DFT results

* gaseous AuMe(CO): PBE0-D3(BJ) dipole moment 1.65 D, HOMO energy -7.47 eV, calculated HOMO-LUMO gap 5.61 eV, zero-point energy 114.2 kJ/mol, standard entropy at 298 K 311 J/(mol K), harmonic wavenumber of the strongest infrared band 2217 cm-1
* gaseous [SrBr2]2: PBE0-D3(BJ) dipole moment 12.51 D, HOMO energy -6.88 eV, calculated HOMO-LUMO gap 4.64 eV, zero-point energy 8.1 kJ/mol, standard entropy at 298 K 474 J/(mol K), harmonic wavenumber of the strongest infrared band 179 cm-1
* isolated neutral F–Hg diatomic system, lowest electronic state found, positive if the Hg end is positive: scalar-relativistic r2SCAN dipole moment (0.6 Å apart) 2.38 D, dipole moment (0.7 Å apart) -1.72 D, dipole moment (0.8 Å apart) -1.92 D, dipole moment (0.9 Å apart) -1.66 D, dipole moment (1 Å apart) -1.30 D, dipole moment (1.1 Å apart) -5.61 D
* gaseous HfF2(OH), name: difluoro(hydroxo)hafnium: ωB97M-V without VV10//ωB97X-D3(BJ) dipole moment 2.56 D
* isolated neutral Cr–Ni diatomic system, lowest electronic state found, positive if the Ni end is positive: scalar-relativistic r2SCAN dipole moment (0.6 Å apart) -2.03 D, dipole moment (0.7 Å apart) -2.72 D, dipole moment (0.8 Å apart) -3.05 D, dipole moment (0.9 Å apart) -3.19 D, dipole moment (1 Å apart) -2.72 D, dipole moment (1.1 Å apart) -2.90 D
* isolated neutral Sc–Ti diatomic system, lowest electronic state found, positive if the Ti end is positive: scalar-relativistic r2SCAN dipole moment (1.1 Å apart) 0.21 D, dipole moment (1.2 Å apart) 0.04 D, dipole moment (1.3 Å apart) -0.16 D, dipole moment (1.4 Å apart) -0.38 D, dipole moment (1.5 Å apart) -0.58 D, dipole moment (1.6 Å apart) -0.75 D
* gaseous MoOClBr, name: bromochlorooxomolybdenum: ωB97M-V without VV10//ωB97X-D3(BJ) dipole moment 0.18 D
* gaseous Se(NHMe)2, name: bis(methylamido)selenium: ωB97M-V without VV10//ωB97X-D3(BJ) dipole moment 2.37 D